Q: What does PBEsol on HSE06 geometries give for the Ga–vacancy complex (Ga(Al)–V(N)) in wurtzite AlN (P6₃mc, hexagonal) (charge 0, spin 1/2, about C1 symmetry, nucleus: Al with 3 N at 1.88 to 1.91 Å, 3.09 Å from the atom with the most spin)?
A: The quadrupole coupling eQVzz/h of ²⁷Al is 9.08 MHz and the net spin on the atom (in its Voronoi cell) is 0.119 electrons.

Task: estimate the hybrid DFT (HSE06) result for the Ge–Zr complex (Ge(Al)–Zr(Al)) in corundum (Al₂O₃) (charge +1, spin 1/2, about C3 symmetry, nucleus: Al with 6 O at 1.83 to 1.98 Å, 3.41 Å from the atom with the most spin, mean of 3 alike) (remark: this charge is never the stable one).
Answer: quadrupole coupling eQVzz/h of ²⁷Al 2.88 MHz, field-gradient asymmetry η 0.44, net spin on the atom (in its Voronoi cell) 0.002 electrons and net p spin on the atom (in its PAW sphere) 0.001 electrons